Computed values

r2SCAN+rVV10 gives a Cl atom (bonded to Al of the surface; accepting an H bond from O) of reacted HCl (split into Cl (on Al) and H (on O)) on bare α-Al2O3(1-102) (coverage 0.82 per nm²) (remark: other products may be lower) a Cl–Al bond length to the surface of 2.23 Å, a length of the hydrogen bond accepted from oxygen, measured between H and the acceptor of 2.05 Å and a height h above the top non-H atom of the adsorbate-free slab of 1.9 Å.